Simulation summary

CdBeS2 (F-43m, #216) / DFT-r2SCAN / total magnetic moment per atom: 0.00 μB per atom
La3LuO4Cl4 (P4mm, #99) / DFT-HSE06 / total magnetic moment per atom: 0.00 μB per atom
Na3BiMg2O6 (C2/m) / DFT-r2SCAN / electronic part of the relative permittivity at the r²SCAN level: 3.38
Ni6SnSe2 (I4mm) / DFT-r2SCAN / atomic volume: 13.9 Å³/atom